Calculated properties

substitutional Co atom in the top layer of Ru(101̄1) | rev-vdW-DF2 (remark: this method missed its lab check on pure metals; reference state: a lower magnetic state may have been missed) | segregation energy (from the like site 4.4 Å deep, negative if this site is favored) -0.34 eV
Sn substituting for one Al atom at a depth of 2.9 Å in Al-terminated NiAl(100) | BEEF-vdW on rescaled rev-vdW-DF2 geometries (remark: the same calculation in rev-vdW-DF2 missed its lab check on pure metals) | segregation energy (from the like site 5.7 Å deep, negative if this site is favored) -0.11 eV
CdSe in P6₃mc, N replacing Se at the I_2 fault, (0001) plane,, charge -1 | r2SCAN (VASP) (remark: not checked against measurements; uncertain by about 0.01 eV from the potential step across the fault) | segregation energy (on the site nearest the fault plane, negative if bound, from the side of the polar fault on which the guest's energy is lower) 0.028 eV | segregation energy (on the lowest site near the fault, negative if bound, from the side of the polar fault on which the guest's energy is lower) 0.009 eV
H substituting for one Si atom at a depth of 2.7 Å in Si-terminated IrSi(011), axes b < a < c | BEEF-vdW on rescaled rev-vdW-DF2 geometries (remark: the same calculation in rev-vdW-DF2 missed its lab check on pure metals; reference state: a whole plane shifted sideways, so it may depend on the slab's size) | segregation energy (from the like site 4.5 Å deep, negative if this site is favored) 0.09 eV
In in place of one Ta atom 0.6 Å below the N-terminated ε-TaN(10-11) surface, In relaxes off the site | r2SCAN+rVV10 on rescaled rev-vdW-DF2 geometries (remark: the same calculation in rev-vdW-DF2 missed its lab check on pure metals; reference state: metastable, as a structure with a displaced host atom lies lower) | segregation energy (from the like site 3.7 Å deep, negative if this site is favored) -3.81 eV
Os in P63/mmc, Cu on Os's site at the I2 stacking fault on (0001) | PBEsol on r2SCAN geometries (remark: not checked against measurements; the reference site may not be converged) | segregation energy (on the site nearest the fault plane, negative if bound) -0.418 eV